Calculated properties

Formula  Space group  Functional  Bulk modulus [GPa]
ZrTiSi2  P21/m  PET-OMAD-S (machine-learned potential)  140
La2YAlO6  R-3  MACE-MPA-0 (machine-learned potential)  147
Cu6In3Sc2GaO12  P-31m  MACE-MPA-0 (machine-learned potential)  127
YBiSbO4Br  I4/mmm  MACE-MPA-0+D3(BJ) (machine-learned potential)  90